Simulation summary

DFT-PBEsol predicts that a (010) slab of orthorhombic BeZnTe₂ (space group No. 26) (film thickness 21.4 Å) has a computed bandgap of 1.70 eV.